Computed values

otherwise adsorbate-free Si0.5Ge0.5(001) 2×1 surface, epitaxially strained to Si (−2.0%), reaction SiHCl* → SiCl* + H* (decomposition of an adsorbed fragment; the group's H moves to a surface Ge atom that is bonded to its site) bridging neighbouring atoms of two dimers in one row (Si and Si), 2.36 nm² surface cell by transition-state theory on r²SCAN+rVV10 (remark: this method missed its lab check on barriers; one random arrangement of the alloy; the reference surface relaxed to a lower form) -> log10 of the rate constant in s⁻¹ at 400 °C 6.4, log10 of the rate constant in s⁻¹ at 600 °C 7.9, log10 of the rate constant in s⁻¹ at 800 °C 9.0, log10 of the rate constant in s⁻¹ at 1000 °C 9.7
monoclinic ZrO2(-111) bearing 4.5 bridging OH per nm² (hydroxylated), reaction O-H* + Zr(OtBu)4 → O-Zr(OtBu)3* + tBuOH (first ligand exchange), 1.33 nm² supercell by r²SCAN+rVV10 (remark: this method missed its lab check on barriers) -> activation energy from the adsorbed state 0.82 eV, E(TS) − E(separated reactants) -2.02 eV, Ea,rev (from adsorbed products) 0.00 eV
Si (Fd-3m, No. 227), palladium interstitial at the extrinsic Frank partial, Burgers vector 1/3⟨111⟩, line along ⟨110⟩, fault plane (111), core structure: 5/7 ring, with every atom fourfold, one defect per 15.4 Å of line by HSE06 on r²SCAN geometries (remark: not checked against measurements) -> ground-state charge of the core-segregated defect with EF at the middle of the band gap 0.00 e, stable q (bulk site, EF − EV = Eg/2) 0.00 e
sapphire (Al2O3), pair made of a vacancy on the O sublattice and Y on the Al site, energetically preferred configuration in each charge state by DD-r²SCAN (remark: not checked against measurements) -> V_rel (q = +2, EF = VBM) 12.0 Å³, charge-state +2 relaxation volume, Fermi level pinned to the conduction band edge 28.1 Å³, dE_f/dε_∥ ((001) biaxial strain, tension positive, charge state +2, EF = E_VBM) -65 meV/%, strain derivative of the defect formation energy for uniaxial stress along [100] (tensile strain positive), charge state +2, EF at the VBM, minimum over defect orientations -44 meV/%, max. dE_f/dε over orientations (uniaxial stress ∥ [100], tensile ε > 0, q = +2, EF = E_VBM) 0 meV/%
a single Ti adatom on Al(111) under 3% of biaxial tension by transition-state theory on PBEsol with r²SCAN+rVV10's prefactor (remark: not checked against measurements) -> k_hop per path along the easiest direction (T = 25 °C) 9.1e+08 s⁻¹, k_hop per path along the easiest direction (T = 100 °C) 4.8e+09 s⁻¹, k_hop per path along the easiest direction (T = 250 °C) 3.1e+10 s⁻¹, k_hop per path along the easiest direction (T = 400 °C) 8.9e+10 s⁻¹
adsorption of OH on GaAs(100)-(2×2) with As–As dimers, each bonded to one H, undissociated, 0.78 molecules/nm² by r²SCAN+rVV10 (remark: at best metastable, as a reacted form is lower in r2SCAN+rVV10; a bond of the surface opens) -> net Bader charge of the adsorbate -0.71 e, adsorbate-induced shift of the vacuum level 0.10 eV, size of the Hirshfeld-partitioned spin moment on the adsorbed species 0.08 Bohr magnetons
reaction Rh(EtCp)(chd)* → Rh(cyclo[C(CHCH3)CHCHCHCH])(chd)* + H* on Rh(211) precovered with 1.1 (EtCp) per nm², 1.78 nm² cell, chd: 1,3-cyclohexadiene by harmonic transition-state theory on RPBE//rev-vdW-DF2 (remark: an adsorbate's ring lies on the surface, and has nearly left its metal; DFT didn't follow the whole path; may be too fast, as any rise to the separated fragments isn't counted; the reactant is unbound in this method, so this means little) -> decadic logarithm of the forward rate coefficient in s⁻¹ at 200 °C 6.9, decadic logarithm of the forward rate coefficient in s⁻¹ at 300 °C 8.1, decadic logarithm of the forward rate coefficient in s⁻¹ at 400 °C 8.9
beta-Si3N4 (P6_3/m, No. 176), pair made of O at an interstitial site and O at an interstitial site, μ_tot(q = -2) = 0 μB, μ_tot(q = -3) = 1 μB, q = -2 in a metastable atomic configuration by HSE (remark: one charge is never the lowest (negative U); the pair isn't bound at some charges) -> E(-3/-2) - E_VBM 3.39 eV, E_CBM - E(-3/-2) 2.38 eV